First-principles data

Q: What does PBEsol give for orthorhombic Ba2LaCu3O7 (remark: doubtful)?
A: The density of electronic states g(E) within roughly 0.4 eV on either side of the Fermi level is 0.339 states/eV per atom.

Q: What does PET-OMat-S+D3(BJ) (machine-learned potential) give for Al4As3P [P-43m]?
A: The softest optical mode frequency at q = 0 (negative if unstable) is 90.47 cm^-1.

Q: What does r2SCAN give for CsInS2 [I4/mcm]?
A: The volume per atom is 30.7 Å^3/atom.

Task: estimate the PET-OMat-S (machine-learned potential) result for Zn6S5Se [P3m1] (+0.75% biaxial strain in the (0001) plane).
Answer: energy relative to the unstrained structure 1.020 meV atom⁻¹ and average in-plane stress (tensile positive) 1.036 GPa

Task: estimate the MACE-MPA-0+D3(BJ) (machine-learned potential) result for Sc2In2AlN5 [C2/m].
Answer: volume per atom 11.3 Å^3/atom

Task: estimate the r2SCAN+rVV10 result for Ge2Y2O5 [P-3m1].
Answer: ρ_calc 5.120 g/cm³, average nearest-neighbor distance ⟨dNN⟩ 2.285 Å, a 3.463 Å, lattice constant c 12.59 Å and ⟨dNN⟩ (Y site, 3-fold coordination) 2.138 Å

Task: estimate the LDA result for ScNbO4 [P-4m2].
Answer: ρ_calc 5.514 g/cm³, a 3.458 Å and lattice constant c 5.085 Å

Q: What does PBEsol give for Pb3Ti2SnO9 [Pm] (-2% biaxial strain in the (001) plane)?
A: The first-shell Ti bond distance (max.) is 2.218 Å and the relative change in the (001) interplanar spacing is 1.640 %.

Q: What does LDA give for HfZrSnSe6 [P3m1] (remark: doubtful: it includes the strain energy of another functional's geometry)?
A: The E_form is -1.00 eV atom⁻¹.

Q: What does PBE give for HfZrO4 [P2_12_12]?
A: The volume per atom is 12.6 Å^3/atom.

Task: estimate the PBE result for TaNb4C5 [P-6m2].
Answer: density of electronic states g(E) within roughly 0.2 eV on either side of the Fermi level 0.818 states/eV per atom

Task: estimate the MACE-MPA-0 (machine-learned potential) result for ZrHf3O8 [C222].
Answer: softest optical mode frequency at q = 0 (negative if unstable) 99.94 cm^-1